First-principles data

In4 N3 P1 (space group #6), neutral phosphorus self-interstitial, simulation box of 32 atoms; HSE06 hybrid DFT (remark: doubtful); computed maximum gap around the Fermi energy: 0.595 eV
Cd9 Hg6 Se13 Te2 (space group #8), close dopant pair; HSE06 hybrid DFT; cell parameter a: 14.56 Å; cell parameter along the b axis: 13.19 Å; unit cell dimension c: 10.76 Å; closest separation of the Te atom pair: 4.449 Å
Co4 Ga3 Ta1 (space group #139); HISS; density of electronic states g(E) within roughly 0.2 eV on either side of the Fermi level: 0.294 states/eV per atom; degree of spin polarisation around E<sub>F</sub>: -40.56 %; largest on-site spin moment: 1.288 μ_B
Mo2 N3 Zr1 (space group #193), neutral molybdenum on the zirconium site, simulation box of 36 atoms; DFT (PBEsol); density of electronic states g(E) within roughly 0.4 eV on either side of the Fermi level: 0.440 states/eV per atom
Co1 Mn2 Ta2 V1 (space group #63); PBEsol+DMFT; highest long-lived on-site d-electron moment in the paramagnetic (PM) phase: 0.483 μ_B; maximum instantaneous local moment of a d shell: 2.039 μ_B; mass enhancement factor: 1.343
Ti4GeSb7 (space group Pm), neutral Ti vacancy (site 4 of 4), 24-atom cell; r2SCAN meta-GGA; mean outward relaxation of the nearest neighbours around the defect: -0.006 Å; max. displacement of host atoms: 0.129 Å
Au1 Mg2 Pt5 (space group #55), neutral gold monovacancy, 32-atom cell, chemical potentials of the pure elements; r2SCAN+SOC (remark: doubtful: it includes the strain energy of another functional's geometry); defect formation enthalpy ΔH<sub>f</sub>: 1.35 eV
antipolar orthorhombic HfO<sub>2</sub>, (010) face, 15.0 Å thick layer; HISS+SOC; computed band gap: 6.11 eV; vs observed: bulk HfO2 (phase not stated): band gap 5.6 eV
CaZnO2 (space group P3121), (10-10) surface, 15.7 Å film; rigid-ion Morse (force field); surface energy σ: 1.15 J/m^2
vacancy-ordered double perovskite Cs<sub>2</sub>TeBr<sub>6</sub>, chlorine substituting for bromine, 1 out of 24; DFT (PBEsol); ΔE<sub>sub</sub>: -0.18 eV
Pd3 V2 (space group #139), (110) face, 7.6 Å thick layer; r2SCAN+D3(BJ)-ATM (remark: doubtful: it includes the strain energy of another functional's geometry); surface energy σ: 2.29 J/m^2
Mn2Fe3PtNi2 (space group Pm), neutral Ni-on-Mn antisite (next to 6 Fe, 3 Mn, 1 Ni and 2 Pt), 32-atom cell, from the pure elements; MACE-MPA-0 (machine-learned potential); defect formation enthalpy ΔH<sub>f</sub>: -0.23 eV
Al4 Co5 Fe1, (110) thin film, t ≈ 8 Å, outermost Al atoms replaced with Sn; DFT (PBEsol); net magnetic moment μ: 0.47 μB/atom
Ag1 F6 K1 Zr1 (space group #149), neutral silver self-interstitial, 27-atom cell, chemical potentials of the pure elements; HSE06 hybrid DFT; defect formation enthalpy ΔH<sub>f</sub>: 2.48 eV
In4Ga3BP8 (space group P2), neutral P vacancy (site 3 of 4), 32-atom cell, from the pure elements; r2SCAN meta-GGA; defect formation enthalpy ΔH<sub>f</sub>: 2.34 eV
Mn1 Pd1 Pt4 (space group #12); PBEsol+SOC (remark: not the ground state); net magnetic moment μ: 0.70 μB/atom
stannite-type copper zinc germanium sulfide; HISS; computed maximum gap around the Fermi energy: 2.375 eV; computed E<sub>LUMO</sub> − E<sub>HOMO</sub>: 2.375 eV; vs observed: band gap 2.25 eV (stannite, 300 K, direct)
Ga5 La4 Y1 (space group #123); r2SCAN+SOC; ΔE<sub>f</sub>: -0.64 eV/atom
Na2 O7 Te2 (space group #74), silver substituting for sodium (site 1 of 2), 1 out of 8; MACE-MPA-0+D3(BJ) (machine-learned potential); ΔE<sub>sub</sub>: 3.33 eV
Zr3TiIn3Se8 (space group R-3m), neutral Se-on-Zr antisite, 30-atom cell, from the pure elements; vdW-DF3-opt1 (remark: doubtful: it includes the strain energy of another functional's geometry); defect formation enthalpy ΔH<sub>f</sub>: 3.37 eV
As2 Au2 C4 Ta1 Zr7 (space group #8), distant dopant pair; r2SCAN meta-GGA; density of electronic states g(E) within roughly 0.4 eV on either side of the Fermi level: 0.492 states/eV per atom
Ag1 Bi1 F4 (space group #123), (101) face, 13.0 Å thick layer; vdW-DF3-opt2 (remark: doubtful: it includes the strain energy of another functional's geometry); surface energy σ: 0.40 J/m^2
Ni4 Rh1 (space group #139), (110) face, 3.6 Å thick layer; r2SCAN meta-GGA; surface energy σ: 2.42 J/m^2
Ca2N (space group R-3m), neutral O interstitial, 36-atom cell; r2SCAN meta-GGA; max. displacement of host atoms: 0.275 Å